AuSbSn [P3m1], neutral vacancy on the Sb sublattice (V_{Sb}), 27-site supercell, all Δμ = 0 relative to the elemental phases by DFT (PBEsol) => formation enthalpy 1.14 eV
Mg2N4SrW [Pmn2_1], neutral vacancy on the Mg sublattice (V_{Mg}), 32-site supercell, all Δμ = 0 relative to the elemental phases by r2SCAN+D3(BJ) => formation enthalpy 6.48 eV
AgAu6Mg [P-6m2], neutral vacancy on the Au sublattice (V_{Au}) (site 2 of 2), 24-site supercell, all Δμ = 0 relative to the elemental phases by PET-MAD-S 1.6 (machine-learned potential) => formation enthalpy 0.64 eV
Mo2Si3Ta2W [C2/c], neutral Mo antisite on the Si site (Mo_{Si}) (next to 4 Mo, 2 Si and 4 Ta), 32-site supercell, all Δμ = 0 relative to the elemental phases by PET-MAD-S 1.6 (machine-learned potential) => formation enthalpy 2.61 eV
GaIn5P6 [C222], neutral P self-interstitial (P_{i}), 24-site supercell, all Δμ = 0 relative to the elemental phases by DFT-LDA (remark: doubtful: it includes the strain energy of another functional's geometry) => formation enthalpy 2.88 eV
AuLa2Rh3Sb4 [P-4m2], neutral Au antisite on the Sb site (Au_{Sb}) (site 3 of 3), 30-site supercell, all Δμ = 0 relative to the elemental phases by HSE06 hybrid DFT (remark: doubtful: it includes the strain energy of another functional's geometry) => formation enthalpy 1.88 eV
Sc6Sn2N [Fm-3m], neutral Sn interstitial, 36-atom cell, from the pure elements by HSE06 hybrid DFT (remark: doubtful: it includes the strain energy of another functional's geometry) => formation enthalpy 2.29 eV
HfIn3Sc2 [P4/mmm], neutral vacancy on the In sublattice (V_{In}) (next to 4 In and 8 Sc), 24-site supercell, all Δμ = 0 relative to the elemental phases by r2SCAN meta-GGA => formation enthalpy 2.31 eV
TaNb2WSe8 [Pmm2], neutral Se-on-Ta antisite, 48-atom cell, from the pure elements by rev-vdW-DF2 => formation enthalpy 3.42 eV
In4Rb [I4/mmm], neutral vacancy on the In sublattice (V_{In}) (4-fold site), supercell of 25 atoms, under indium-rich conditions by GAM (remark: doubtful: it includes the strain energy of another functional's geometry) => formation enthalpy 0.41 eV
AlCsF6Hg [P312], neutral vacancy on the F sublattice (V_{F}), 27-site supercell, all Δμ = 0 relative to the elemental phases by DFT-LDA (remark: doubtful: it includes the strain energy of another functional's geometry) => formation enthalpy 4.07 eV
GaIr2Mg2 [P4/mbm], neutral vacancy on the Ga sublattice (V_{Ga}), 40-site supercell, all Δμ = 0 relative to the elemental phases by DFT (PBEsol) (remark: doubtful) => formation enthalpy 3.84 eV